{"formula": "cotunnite-type PbF₂", "xc": "PBE0@PBE", "calculated width of the largest electronic gap close to E_F [eV]": 6.263, "calculated electronic gap between occupied and empty levels [eV]": 6.263, "experimental value": "PbF2 (phase not stated): band gap = 5.8 eV (300 K)"}
{"formula": "MgSiN₂", "sg": "R3̄m, #166", "xc": "LDA", "calculated width of the largest electronic gap close to E_F [eV]": 4.211, "calculated electronic gap between occupied and empty levels [eV]": 4.211, "experimental value": "MgSiN2 (Pna21): band gap = 5.6 eV (X-ray emission and absorption)"}
{"formula": "rutile GeO₂", "case": "O-site P, doped at 1 in 16, biaxially strained by -2% in the (001) plane", "xc": "HSE06@PBE", "calculated width of the largest electronic gap close to E_F [eV]": 1.264, "calculated electronic gap between occupied and empty levels [eV]": 1.264, "M_tot per cell [μB]": 1, "largest on-site spin moment [μB]": 0.304, "experimental value": "undoped GeO2 (rutile, P42/mnm): optical gap = 5.35 eV (direct-allowed transition)"}
{"formula": "GeSi5", "sg": "Imm2", "case": "neutral Si-on-Ge antisite, 30-atom cell", "xc": "PBEsol", "calculated width of the largest electronic gap close to E_F [eV]": 0.561, "calculated electronic gap between occupied and empty levels [eV]": 0.561}
{"formula": "SiC4", "sg": "R3m", "xc": "HSE06@PBE", "calculated width of the largest electronic gap close to E_F [eV]": 1.684, "calculated electronic gap between occupied and empty levels [eV]": 1.684}
{"formula": "BiFe2AlO6", "sg": "R3", "xc": "PBEsol", "calculated width of the largest electronic gap close to E_F [eV]": 0.472, "calculated electronic gap between occupied and empty levels [eV]": 0.472}
{"formula": "GeS₂", "sg": "Ibam, #72", "case": "Ge-site In, doped at 1 in 12, biaxially strained by -2.4% in the (001) plane", "xc": "optB88-vdW", "calculated width of the largest electronic gap close to E_F [eV]": 1.390, "calculated electronic gap between occupied and empty levels [eV]": 0.000, "experimental value": "undoped GeS2 (amorphous): optical gap = 3.15 eV"}
{"formula": "K4CuAlF8", "sg": "C2/m", "case": "O substituting for F (site 5 of 5), 12.5% O", "xc": "PBE+U", "remark": "doubtful", "calculated width of the largest electronic gap close to E_F [eV]": 2.107}